Calculated properties

Zn vacancy with added 2 H near the interface of amorphous Al2O3 on ZnO(11-20), 2.3 Å from interface 1 on the ZnO side by TASK (remark: one site in one model; shallow levels aren't counted) -> defect charge q stable over the whole ZnO bandgap 0.00 e